First-principles data

PBEsol run on Ca2Au4InAl3 (P-4m2), neutral In-on-Au antisite (site 1 of 3), 30-atom cell finished: mean density of states in a window of roughly ±0.4 eV centred on EF = 0.406 states/eV per atom
r2SCAN-L run on stannite-type Cu2HgGeS4, B at the Hg position (B_Hg), 1 out of 4 (remark: doubtful: it includes the strain energy of another functional's geometry) finished: substitution energy E_sub = 1.1 eV
HSE03 run on SrAgP (P6_3/mmc), As at the P position (As_P), 1 out of 8 finished: calculated largest energy gap near the Fermi level = 0.664 eV, calculated HOMO-LUMO energy gap ΔEHL = 0.664 eV
HSE06 run on MgZn5S3Se3 (Cm), neutral vacant Se site (Va_Se) (site 1 of 3), calculated in a cell of 36 atoms finished: calculated largest energy gap near the Fermi level = 2.620 eV, calculated HOMO-LUMO energy gap ΔEHL = 2.620 eV
SCAN+rVV10 run on Ga3Al4As2Sb5 (P1), Ge at the Al position (Ge_Al) (site 3 of 4), 1 out of 8 (remark: doubtful: it includes the strain energy of another functional's geometry) finished: substitution energy E_sub = 1.3 eV
r²SCAN run on Ta2CrRu (Fm-3m), neutral vacant Cr site (Va_Cr), supercell size: 32 atoms, reference: pure elements finished: E_f = 1.6 eV
r²SCAN run on P2WO8 (P-3m1), sheet, 2 layers finished: ionization potential (IP) = 10.1 eV
LDA run on (100) Zr2Pt2Ga surface (C2/c), slab thickness = 4.4 Å finished: mean density of states in a window of roughly ±0.2 eV centred on EF = 0.726 states/eV per atom
r²SCAN run on Sc2Te3 (scandium(III) telluride) (R-3c), (0001) surface, slab thickness = 6.6 Å finished: E_surf = 0.7 J/m²
r²SCAN run on ScRhAu2 (P4/mmm) finished: a = 3.956 angstrom, c lattice constant = 4.228 angstrom
HSE06 run on (001) CaCo4In6 surface (I-42m), slab thickness = 14.3 Å finished: magnetization M = 0.7 μB/atom
r²SCAN run on Hf2PdSi2 (Immm), (100) surface, 7.6 Å film finished: mean density of states in a window of roughly ±0.2 eV centred on EF = 0.767 states/eV per atom